DFT results

## tetragonal AlRbSi [P4/nmm]
DFT (r2SCAN) results
density ρ: 2.87 g/cm3
energy above the convex hull of competing phases: -30 meV per atom
cohesive energy: 3.12 eV per atom
N(EF): 0.16 per eV per atom

## rhombohedral MgB2C2 [R-3m]
optB86b-vdW results
theoretical minimum direct band gap: 1.01 eV

## WSe2 doped to 10^20.7 cm⁻³ with niobium and grown at 500 °C in 10^0 bar of hydrogen with the anion chemical potential a fraction 0.6 of the way from the anion-poor to the anion-rich limit
VASP (PBEsol with hybrid band edges) results
log10 hole carrier concentration (cm-3): 19.39
solid solubility as log10(atoms/cm³): 21.35
dopant supersaturation: -0.112 eV

## HoPt2Si2 [P4/nmm], interstitial H
DFT (r2SCAN) results
remark: 4f moments left out
binding energy (BE) of one additional H atom: -0.54 eV
ΔV_rel(H_i): 2.1 Å3
net spin moment change of the simulation cell after inserting one hydrogen atom: 0.00 Bohr magnetons

## Zn2GeSe4 [I-4], (100) surface
HSE06, with the vacuum from r²SCAN+rVV10 results
ionization energy of the lowest-energy surface (HSE06): 7.11 eV
depth of the HSE06 conduction band minimum below the vacuum level: 5.06 eV

## orthorhombic Nb2O4BrCl [Pmn2_1]
r²SCAN+rVV10 results
density ρ: 4.03 g/cm3
energy above the convex hull of competing phases: 22 meV per atom
cohesive energy: 5.90 eV per atom

## ZnTe (Li doping 10^19.42/cm³, S doping 10^20.7/cm³, growth temp. 770°C, anion share 0.96)
VASP (PBEsol with hybrid band edges) results
log10 hole carrier concentration (cm-3): 18.48
EA − EV: 0.0447 eV
common logarithm of the compensating charge per cubic centimetre: 19
dopant supersaturation: 0.0530 eV

## KSnCl3 [Cmc21]
r²SCAN+rVV10 results
E_f: -1.65 eV per atom

## cubic InNi4Y [F-43m]
DFT (r2SCAN) results
net spin moment: 0.00 Bohr magnetons per atom

## monoclinic AlInS3 [Cc]
DFT (r2SCAN) results
clamped-ion permittivity ε∞ computed with the r2SCAN functional: 5.04

## GaSb, doped with 10^20.1 cm⁻³ Be, grown at 700 °C with anion share 0.9 and 10^−1 bar of hydrogen, annealed at 400 °C
VASP (PBEsol) results
remark: in holes, at the solubility limit
log₁₀(doping limit/cm⁻³): 20.53

## orthorhombic KOH [Cmc2_1]
r²SCAN+rVV10 results
E_f: -1.49 eV per atom
expt.: KOH (P21/m): formation enthalpy = -424.8 kJ/mol (298 K)